Formula	Case	Method	Remark	Result
SiH3SiH2 adsorbed on Cl-precovered Rh(111) with 6.0 Cl atoms per nm²	simulation cell of 1.01 nm² in the surface plane	rev-vdW-DF2	a bond is so stretched that an adsorbate may be little more than its pieces; an adsorbed state may be short-lived	minimum bond length from adsorbed-species silicon to surface rhodium 2.27 Å; minimum bond length from adsorbed-species hydrogen to surface rhodium 1.60 Å; longest silicon-hydrogen bond length in the adsorbate 1.89 Å; d_Si–Si of the adsorbed species 2.88 Å
CH3CH* → CH3C* + H* on the Mo/N-terminated β-Mo2N(001) surface	-	RPBE//rev-vdW-DF2	not checked against measurements	reaction energy with each species adsorbed separately -0.54 eV